TiVC2 in R-3m, spin-orbit: if heavy by anisotropic Eliashberg theory in r2SCAN → superconducting temperature by anisotropic Eliashberg theory in r2SCAN, with any correction for spin-orbit coupling 6.0 K
N₃Sc₃Zr in Cm, spin-orbit: if heavy by anisotropic Eliashberg theory in r2SCAN → superconducting temperature by anisotropic Eliashberg theory in r2SCAN, with any correction for spin-orbit coupling 5.3 K
ordered Sc₁.₅Al₀.₅N in P6₃/mmc by anisotropic Eliashberg theory in r2SCAN → superconducting temperature by anisotropic Eliashberg theory in r2SCAN, with any correction for spin-orbit coupling 4.3 K
N₆Ti₇ in R3̄, spin-orbit: if heavy by anisotropic Eliashberg theory in r2SCAN → superconducting temperature by anisotropic Eliashberg theory in r2SCAN, with any correction for spin-orbit coupling 0.8 K
Ca2Rh3In in R-3m, spin-orbit: if heavy by anisotropic Eliashberg theory in r2SCAN → superconducting temperature by anisotropic Eliashberg theory in r2SCAN, with any correction for spin-orbit coupling 1.1 K
BaCuK in P3̄m1, spin-orbit: if heavy by anisotropic Eliashberg theory in r2SCAN → superconducting temperature by anisotropic Eliashberg theory in r2SCAN, with any correction for spin-orbit coupling 0.0 K
Al₄Mg in P3̄m1, spin-orbit: if heavy by anisotropic Eliashberg theory in r2SCAN → superconducting temperature by anisotropic Eliashberg theory in r2SCAN, with any correction for spin-orbit coupling 0.8 K
L12 Al₃Li, spin-orbit: if heavy by anisotropic Eliashberg theory in r2SCAN → superconducting temperature by anisotropic Eliashberg theory in r2SCAN, with any correction for spin-orbit coupling 0.3 K
MgNbB4 in Pmmm by anisotropic Eliashberg theory in r2SCAN → superconducting temperature by anisotropic Eliashberg theory in r2SCAN, with any correction for spin-orbit coupling 0.0 K
Mo₂CH in R3̄m, spin-orbit: if heavy by anisotropic Eliashberg theory in r2SCAN → superconducting temperature by anisotropic Eliashberg theory in r2SCAN, with any correction for spin-orbit coupling 13.0 K
beta-LiAl in Fd-3m, spin-orbit: if heavy by anisotropic Eliashberg theory in r2SCAN → superconducting temperature by anisotropic Eliashberg theory in r2SCAN, with any correction for spin-orbit coupling 0.0 K
B₈LiV₃ in P6/mmm, spin-orbit: if heavy by anisotropic Eliashberg theory in r2SCAN → superconducting temperature by anisotropic Eliashberg theory in r2SCAN, with any correction for spin-orbit coupling 0.1 K